Calculated properties

orthorhombic AlPtSc [Pnma, no. 62], neutral Sc_Pt, 24-atom cell / r2SCAN / mean radial shift ⟨Δr⟩ of the defect's first neighbours (negative if inward) 0.133 Å / max. displacement of host atoms 0.633 Å
MnCo2Sn [P4/mmm], neutral Mn vacancy, 32-atom cell / r2SCAN / mean radial shift ⟨Δr⟩ of the defect's first neighbours (negative if inward) -0.004 Å / max. displacement of host atoms 0.126 Å
monoclinic Al5In3PAs7 [Pm, no. 6], neutral Al_As (site 7 of 7), 32-atom cell / r2SCAN / mean radial shift ⟨Δr⟩ of the defect's first neighbours (negative if inward) 0.075 Å / max. displacement of host atoms 0.174 Å
trigonal Hf3C2N [P-3m1, no. 164], neutral N_C, 54-atom cell / r2SCAN / mean radial shift ⟨Δr⟩ of the defect's first neighbours (negative if inward) 0.019 Å / max. displacement of host atoms 0.024 Å
rhombohedral ZrLa6O12 [R-3, no. 148], neutral Zr_La, 38-atom cell / r2SCAN / mean radial shift ⟨Δr⟩ of the defect's first neighbours (negative if inward) -0.183 Å / max. displacement of host atoms 0.402 Å
La2PdZn4Ga3 [P-4m2], neutral Pd-on-Zn antisite (site 3 of 3), 30-atom cell / r2SCAN / mean radial shift ⟨Δr⟩ of the defect's first neighbours (negative if inward) 0.105 Å / max. displacement of host atoms 0.281 Å
Pd2In [C2/m], neutral Pd vacancy (next to 5 In and 7 Pd), 36-atom cell / r2SCAN / mean radial shift ⟨Δr⟩ of the defect's first neighbours (negative if inward) -0.046 Å / max. displacement of host atoms 0.183 Å
triclinic Rh3LaMg9 [P-1, no. 2], neutral V_Mg (next to 1 La, 6 Mg and 3 Rh), 26-atom cell / r2SCAN / mean radial shift ⟨Δr⟩ of the defect's first neighbours (negative if inward) -0.084 Å / max. displacement of host atoms 1.567 Å